First-principles data

With LDA, we obtain for Al7GeC4O4 in Cm (close pair) (remark: doubtful: it includes the strain energy of another functional's geometry) a pair interaction energy (negative = attractive) of -0.672 eV. With SevenNet-l3i5 (machine-learned potential), we obtain for Cs3Li3Fe3AsS5 in P1 (far pair) a pair interaction energy (negative = attractive) of 0.056 eV. Calculations on Ta4B7P in Cmmm (close pair) with r2SCAN (remark: doubtful) yield a pair interaction energy (negative = attractive) of -0.340 eV. Calculations on Co8Ga7Ni in Cmmm (middle pair) with PBEsol (remark: doubtful: the cells may be in different spin or electronic states, so their differences needn't come from the stated change) yield a pair interaction energy (negative = attractive) of 0.168 eV.